First-principles data

When KFe<sub>3</sub>SiO<sub>7</sub> [No. 149] is calculated with DFT (r2SCAN), the largest atomic moment is 3.77 μB, the magnetisation is 0.00 T and the lead of parallel spins over the best other order is -329 meV per magnetic atom.
We ran r²SCAN+U on FeHfO3 [Pnma] and found that its calculated least direct gap is 2.33 eV.